Within DFT-LDA, ordered NiGe0.25Si0.75 (R3, rhombohedral) is found to have a computed band gap of 0.00 eV. TiNbN2Br2 (P-6m2, hexagonal) was studied in DFT (PBEsol), where its volume equals 17.7 Å³ per atom. ordered HgSe0.5Te0.5 (P3m1, trigonal) (-1.2% uniaxial strain along [11-20]) was studied in DFT-LDA, where its energy relative to the unstrained cell equals 0.509 meV/atom and its uniaxial stress, positive in tension equals -0.457 GPa. Within rev-vdW-DF2, Ga3InN3Sb (P3m1, trigonal) (-1% biaxial strain in the (0001) plane) is found to have a lattice constant a of 3.171 Å, a lattice constant c of 14.42 Å, a density of 6.449 g/cm³, a mean distance to the nearest neighbour of 2.079 Å, a shortest distance from In to its first shell of neighbours of 2.245 Å and a longest distance from In to its first shell of neighbours of 2.245 Å. Ga3Al2Sb5 (R3m) (at 1.5 GPa) was studied in DFT (PBE) (remark: doubtful: the gap is so narrow that the bands may be inverted), where its mean electron effective mass equals 0.02 electron masses. VTaGe2Si2 (Cm, monoclinic) was studied in rSCAN (remark: doubtful: it includes the strain energy of another functional's geometry), where its formation energy equals -0.21 eV per atom. Within DFT (PBEsol), TiCuO2 (R-3m, rhombohedral) is found to have a computed band gap of 0.00 eV. Within DFT-LDA, ordered In0.5Ga0.5Se (R3m, rhombohedral) (-0.8% biaxial strain in the (0001) plane) is found to have an energy relative to the unstrained cell of 1.025 meV/atom and a mean in-plane stress, positive in tension of -0.820 GPa.